Q: What does HSE06 give for BaSrHfZrO6 (F-43m)?
A: The calculated Eg (direct) is 5.009 eV.

Q: What does PBEsol give for 14H-SiC (P3m1) (-0.8% uniaxial strain along [11-20])?
A: The mean transverse strain ε_trans is 0.120 %.

Task: estimate the PBE+D3(BJ) result for ZnSn3O4 (I4mm) (+2% uniaxial strain along [001], other dimensions held).
Answer: hole effective mass mh* harmonically averaged over directions 1.161 m_e, elastic strain energy 0.411 meV per atom and σ_uniaxial (tensile > 0) 0.645 GPa

Task: estimate the PET-MAD-S 1.6 (machine-learned potential) result for Si4C3Ge (Pm) (-2% biaxial strain in the (001) plane).
Answer: volume 12 Å³ per atom

Q: What does LDA give for Pd2Pt2GeSi3 (Pm, No. 6)?
A: The volume is 15 Å³ per atom.

Q: What does r²SCAN+D3(BJ) give for α-AgF2 (+2% biaxial strain parallel to (001))?
A: The distance from Ag to its farthest first-shell neighbor is 2.107 Å and the strain component in the direction normal to (001) is -2.584 %.

Task: estimate the rSCAN result for AlGaIn2O6 (P-6m2, No. 187) (-0.5% biaxial strain parallel to (0001)).
Answer: calculated band gap 2.2 eV

Q: What does PBEsol give for PbLi3 (Fm-3m, No. 225)?
A: The bulk modulus B0 is 28 GPa.

Task: estimate the PET-OMat-S (machine-learned potential) result for FeBi2YO6 (R3, No. 146) (remark: without LO-TO splitting).
Answer: highest phonon wavenumber at q = 0 (without LO–TO splitting) 601 cm^-1

Q: What does PBEsol give for CuLi2Sb (F-43m, No. 216) (+2% biaxial strain parallel to (001)) (remark: without LO-TO splitting)?
A: The highest phonon wavenumber at q = 0 (without LO–TO splitting) is 362 cm^-1.

Q: What does SevenNet-0 (machine-learned potential) give for NbVLi2O6 (R3, No. 146)?
A: The bulk modulus B0 is 88 GPa.

Task: estimate the PBE result for WNbO4 (Pmn21, No. 31) (+1.5% [100]/[001] shear strain).
Answer: DOS near EF (about ±0.4 eV) 0.416 states/eV per atom